Calculations on Zr₂Fe₂AsI (space group R3m, rhombohedral) with DFT (PBE) (remark: doubtful) yield a harmonic mean of the directional hole effective masses of 1.274 m₀.

Calculations on Sc4InAlN6 (space group Cm) with WC yield a harmonic mean of the directional hole effective masses of 0.621 m₀.

Calculations on cubic BaTiO₃ (-1.5% biaxial strain parallel to (001)) with DFT (PBEsol) (remark: doubtful) yield a harmonic mean of the directional hole effective masses of 1.131 m₀.

With DFT (PBE), we obtain for ordered LiTa₀.₅Nb₀.₅O₃ (space group R-3, rhombohedral) (+4.5% shear, axes [11-20] and [1-100]) (remark: doubtful) a harmonic mean of the directional hole effective masses of 1.706 m₀.